DFT results

Calculations on the reaction Mo(PhEt)2 → C16H19Mo* + H* (by C-H scission; Mo(PhEt)2 = bis(ethylbenzene)molybdenum) at a full inhibitor layer of butanethiol (bound by BuSH → C4H9S* + ½ H2; 5.9 per nm²), less one molecule per cell, on clean (110) surface of molybdenum (in-plane cell area 1.54 nm²) with r²SCAN+rVV10 (remark: an unconfirmed saddle) yield a Bader charge of the reacting C atom at the transition state of -0.22 e and a Bader charge of the reacting H atom at the transition state of -0.21 e.
With r²SCAN+rVV10, we obtain for the reaction Ru(tmm)(CO)3 → C7H5O3Ru* + H* (by C-H scission; Ru(tmm)(CO)3 = tricarbonyl(trimethylenemethane)ruthenium) at a full inhibitor layer of benzaldehyde (bound by benzaldehyde → C7H5O* + ½ H2; 2.5 per nm²) on clean (0001) surface of ruthenium (in-plane cell area 1.57 nm²) (remark: the inhibitors move aside, over an unknown barrier) a Bader charge of the reacting C atom at the transition state of -0.31 e and a Bader charge of the reacting H atom at the transition state of -0.03 e.
With r²SCAN+rVV10, we obtain for the reaction HfCp(NMe2)3 → C11H22HfN3* + H* (by C-H scission; HfCp(NMe2)3 = (cyclopentadienyl)tris(dimethylamido)hafnium) at a full inhibitor layer of bis(dimethylamino)dimethylsilane (bound by SiMe2(NMe2)2 → SiC4H12N* + C2H6N*; 1.3 per nm²), less one molecule per cell, on bare W(110) (1.48 nm² cell) (remark: an unconfirmed saddle) a Bader charge of the reacting C atom at the transition state of -0.58 e and a Bader charge of the reacting H atom at the transition state of -0.17 e.
Calculations on the etch step CH3Cl(g) → CH3 (on 3 Cu) + Cl (on 3 Cu) (CH3Cl breaking its C-Cl bond) on bare copper (111) facet (0.88 nm² slab cell) with r²SCAN+rVV10 yield a Bader charge of the reacting C atom at the transition state of -0.03 e and a Bader charge of the reacting Cl atom at the transition state of -0.46 e.